Computed values

compound  case  method  remark  result
diamond cubic elemental silicon  O-F pair (O_i–F_i), charge 0, spin 1/2, about Cs symmetry, nucleus: F with 1 Si at 1.63 Å, part of the defect, 2.4 Å from the atom with the most spin  DFT-HSE06  this charge is never the stable one; in a test radical the isotropic part was over 25% off the all-electron value  principal value of A(¹⁹F) with the smallest magnitude 229 MHz; ¹⁹F principal hyperfine coupling constant (intermediate in magnitude) 230 MHz; ¹⁹F hyperfine A-tensor eigenvalue with the largest absolute value 321 MHz; core-polarization contribution to the isotropic ¹⁹F hyperfine constant -16.7 MHz
gas-phase reaction MoCl4 + HCOOH → Mo(HCOO)Cl3 + HCl  -  ωB97M-V//ωB97X-D3(BJ)  this method missed its lab check on transition metals' reaction enthalpies  H(products) − H(reactants) at 298 K 7.7 kJ mol⁻¹; Gibbs free energy change for the reaction at 100 °C and 1 bar 13.7 kJ mol⁻¹; Gibbs free energy change for the reaction at 200 °C and 1 bar 14.8 kJ mol⁻¹; Gibbs free energy change for the reaction at 300 °C and 1 bar 15.6 kJ mol⁻¹; Gibbs free energy change for the reaction at 400 °C and 1 bar 16.3 kJ mol⁻¹